DFT results

compound	space group	system	method	nearest O–P separation [Å]	nearest O–Mo separation [Å]	distance from O to the nearest ideal P lattice site [Å]	O jump distance [Å]
MoP	P-6m2	O migration by the interstitial mechanism, at the highest saddle for diffusion within the (001) plane, O next to 1 P and 2 Mo	r²SCAN	1.57	2.00	1.23	2.02